| compound | space group | functional | electrons per atom (filled shells, Ba 5p) | band centre from the valence band top (filled shells, Ba 5p) [eV] | electrons per atom (filled shells, Pb 6s) | band centre from the valence band top (filled shells, Pb 6s) [eV] | electrons per atom (filled shells, Pb 6p) | band centre from the valence band top (filled shells, Pb 6p) [eV] |
|---|---|---|---|---|---|---|---|---|
| Ba3PbV4O14 | P-1 | r2SCAN | 5.9 | -10.04 | 1.9 | -4.94 | 0.8 | -2.94 |